orthorhombic Ge6 Mo1 Ti2 (C222) / r²SCAN / average volume per atom 15.5 Å3/atom
tetragonal Bi2 Si1 Ti4 (I4/mcm), (110) surface plane / RPBE / DFT (RPBE) adsorption energy for H* -0.94 eV
monoclinic O4 S1 Te1 (Cc), Ga dopant on a Te site / the study of a defect (r²SCAN, against HSE06's band edges) / E_f(defect) at EF = (EV + EC)/2 for the most favorable chemical potentials 1.44 eV
Y3Mg2Pd3 (P63/mcm), (11-22) surface / r²SCAN / specific surface energy 1.16 J/m2
orthorhombic Al1 Sb3 Sr3 (Cmce) / G0W0 with spin-orbit coupling / calculated bandgap 1.18 eV [measured: band gap 0.7 eV]
orthorhombic CaSnO₃ (calcium stannate) (Pnma) / r²SCANh / calculated bandgap 4.18 eV [measured: band gap 4.4 eV (orthorhombic perovskite)]
trigonal Al1 Cr7 Ta3 V1 (P3m1) / r²SCAN / average volume per atom 13.6 Å3/atom
Bi2FeO6 (P321) / r²SCAN+U+rVV10 / average volume per atom 12.8 Å3/atom
monoclinic Pb₅Zr₄TiO₁₅ (PZT 80/20) (Cm) / HSE / calculated Eg^SOC 3.79 eV / density ρ 7.84 g/cm^3 / signed distance to the hull of all other phases (positive above) 41 meV atom⁻¹
orthorhombic La2 Ni2 Zn1 (Immm) / GGA-PBEsol / density ρ 7.83 g/cm^3 / signed distance to the hull of all other phases (positive above) -1 meV atom⁻¹ / total density of states (TDOS) at EF 0.83 per eV per atom
orthorhombic As3 Fe1 O6 (Cmc2₁) / r²SCAN+U / ΔHf -1.24 eV atom⁻¹
trigonal Fe5 Si1 (P-3m1) / r²SCAN / lowest antisite pair formation energy 0.04 eV